N₅Ti₂W₃ (space group P6̄m2, hexagonal), substitutional O on the N site (O_N) (site 2 of 3), 1 out of 20 by DFT-PBEsol → substitutional energy -0.38 eV
IrMoV₂ (space group Fm3̄m, cubic), substitutional W on the vanadium site (W_V), 1 out of 16 by BEEF-vdW → substitutional energy 1.02 eV
S₃SeSnTi (space group Imm2, orthorhombic), substitutional Sb on the Se site (Sb_Se), 1 out of 6 by hybrid DFT (HSE06) → substitutional energy 1.40 eV
Ir₂TaZr (space group P4/mmm, tetragonal), substitutional Au on the Ir site (Au_Ir), 1 out of 16 by AM05 (remark: doubtful: it includes the strain energy of another functional's geometry) → substitutional energy 0.96 eV
Ba₃Mg₄Zn₄ (space group I4̄2m, tetragonal), substitutional La on the Ba site (La_Ba), 1 out of 9 by r2SCAN+SOC (remark: doubtful: it includes the strain energy of another functional's geometry) → substitutional energy -0.07 eV
AuCrPt₆ (space group P4/mmm, tetragonal), substitutional Zn on the Pt site (Zn_Pt) (next to 4 Au and 8 Pt), 1 out of 24 by DFT (r2SCAN) → substitutional energy -1.04 eV
Al₂MgO₄ (space group Cmcm, orthorhombic), substitutional S on the O site (S_O) (next to 2 Al and 2 Mg), 1 out of 40 by DFT (r2SCAN) → substitutional energy 6.17 eV
ordered CdSe₀.₅Te₀.₅ (space group Cm, monoclinic), substitutional In on the Cd site (In_Cd) (site 3 of 4), 1 out of 16 by DFT (r2SCAN) → substitutional energy 0.91 eV
ordered PtS₀.₅Se₁.₅, substitutional Al on the Pt site (Al_Pt) (next to 6 Se) in a sheet, 1 out of 12 by DFT-PBEsol → substitutional energy -0.44 eV
Al₅InP₃Sb₃ (space group P3m1, trigonal), substitutional Cd on the In site (Cd_In), 1 out of 4 by PET-OMat-S+D3(BJ) (machine-learned potential) → substitutional energy 0.03 eV
Si₃TiWZr₃ (space group P6̄c2, hexagonal), substitutional Sc on the Ti site (Sc_Ti), 1 out of 4 by DFT-PBEsol → substitutional energy 0.42 eV
Ti4Rh3Co (space group P4/mmm), Hf substituting for Ti (13-fold site), 1 in 16 by DFT-PBEsol → substitutional energy 0.16 eV
AlAuSc (space group P6̄2c, hexagonal), substitutional Ag on the Au site (Ag_Au) (next to 6 Al and 3 Sc), 1 out of 12 by DFT (r2SCAN) (remark: doubtful: it relaxed to a cell whose proportions differ from the given one's by over 8%) → substitutional energy 1.34 eV
BCo₄La (space group P6/mmm, hexagonal), substitutional Gd on the La site (Gd_La) (18-fold site), 1 out of 6 by hybrid DFT (HSE06) (remark: doubtful: the cell isn't fully relaxed) → substitutional energy -2.28 eV
ordered PbSe₀.₅Te₀.₅ (space group Pm, monoclinic), substitutional Br on the Te site (Br_Te) (site 2 of 3), 1 out of 6 by DFT (LDA) (remark: doubtful: it includes the strain energy of another functional's geometry) → substitutional energy -0.98 eV
Ir₃La₂Mn (space group R3̄m, rhombohedral), substitutional Pt on the Ir site (Pt_Ir), 1 out of 12 by MACE-MPA-0 (machine-learned potential) → substitutional energy -0.47 eV
YbZn11 (space group I41/amd), In substituting for Zn (site 1 of 3), 1 in 22 by DFT (r2SCAN) → substitutional energy 0.32 eV
InSbSn (space group R3m, rhombohedral), substitutional Cd on the In site (Cd_In) (site 1 of 2), 1 out of 8 by DFT (r2SCAN) → substitutional energy 0.07 eV
IrTe₃Y₄ (space group Cmmm, orthorhombic), substitutional Sc on the Y site (Sc_Y) (next to 2 Ir and 4 Te), 1 out of 16 by optB88-vdW (remark: doubtful: it includes the strain energy of another functional's geometry) → substitutional energy 0.45 eV
ordered Hf₀.₈Zr₀.₂SSe (space group Cm, monoclinic), substitutional Bi on the Se site (Bi_Se) (site 5 of 5), 1 out of 10 by TM (remark: doubtful: it includes the strain energy of another functional's geometry) → substitutional energy 2.58 eV
GaHRbSb (space group P3m1, trigonal), substitutional Si on the Sb site (Si_Sb), 1 out of 9 by DFT-PBEsol (remark: doubtful) → substitutional energy 1.58 eV
Sr3SeTe2 (space group C2/m), S substituting for Se, 1 in 5 by hybrid DFT (HSE06) (remark: doubtful: it includes the strain energy of another functional's geometry) → substitutional energy 0.10 eV
rock salt MgSe (space group Fm3̄m, cubic), substitutional Ir on the Mg site (Ir_Mg), 1 out of 16 by WC (remark: doubtful: it includes the strain energy of another functional's geometry) → substitutional energy 4.30 eV
triclinic Hg<sub>3</sub>Zn<sub>4</sub>Te<sub>7</sub> (space group P1), B replacing Zn (site 2 of 4), site fraction 1/8 by BLYP (remark: doubtful: it includes the strain energy of another functional's geometry) → substitutional energy 3.13 eV
wurtzite-derived BeN₂Si, substitutional Cu on the Si site (Cu_Si), 1 out of 8 by DFT (r2SCAN) → substitutional energy 7.72 eV
Hf3ZrTiSe10, S substituting for Se (site 2 of 10) in a sheet, 1 in 20 by DFT (r2SCAN) → substitutional energy -0.40 eV
ordered Sn₀.₄Ge₀.₆S₀.₂Te₀.₈ (space group Cm, monoclinic), substitutional Li on the Ge site (Li_Ge) (6-fold site), 1 out of 9 by PET-OMat-S (machine-learned potential) → substitutional energy -1.65 eV
C₂Ti₂W (space group R3m, rhombohedral), substitutional Hf on the Ti site (Hf_Ti) (3-fold site), 1 out of 14 by PET-OMat-S (machine-learned potential) → substitutional energy 0.18 eV
MgPd₁₄Sb (space group P4/mmm, tetragonal), substitutional Cd on the Pd site (Cd_Pd) (site 1 of 5), 1 out of 28 by DFT (r2SCAN) → substitutional energy -1.07 eV
BW₂ (space group I4/mcm, tetragonal), substitutional Ge on the W site (Ge_W), 1 out of 16 by AM05 (remark: doubtful: it includes the strain energy of another functional's geometry) → substitutional energy 1.95 eV
Pt₃V (space group Pm3̄m, cubic), substitutional Mg on the Pt site (Mg_Pt), 1 out of 24 by DFT (r2SCAN) → substitutional energy -0.52 eV
CsHNaP (space group P3m1, trigonal), substitutional Mg on the Na site (Mg_Na), 1 out of 9 by DFT-PBEsol → substitutional energy 0.53 eV